## tetragonal NbMoSi4 (No. 123), (101) slab
r²SCAN results
work function φ: 4.94 eV

## epsilon-Cu3Sn (No. 59), (001) slab
r²SCAN results
work function φ: 4.56 eV

## SbBr4 (Fd-3m), (211) surface
r2SCAN+rVV10 results
work function φ: 6.18 eV

## Hf2CBr2 (P-3m1), (0001) surface
r2SCAN+D4 results
work function φ: 3.62 eV

## ErPtGa5 (P4/mmm), (112) surface
r²SCAN results
work function φ: 4.37 eV

## Ti4ON4 (I4/m), (310) surface
PBEsol results
work function φ: 3.44 eV

## monoclinic Zr3Te4Se2 (No. 12), (001) slab
r2SCAN+D4 results
work function φ: 5.09 eV

## Na4Au2O (I4/mmm), (211) surface
r²SCAN results
work function φ: 2.50 eV

## A15 Mo3Ir, (110) slab
PBEsol results
work function φ: 4.39 eV

## ScW2C3 (P63/mmc), (10-11) surface
r²SCAN results
work function φ: 4.18 eV

## tetragonal PrRu4B4 (No. 86), (110) slab
r²SCAN results
work function φ: 2.95 eV

## orthorhombic Li2BaIr (No. 63), (131) slab
r2SCAN+rVV10 results
work function φ: 2.61 eV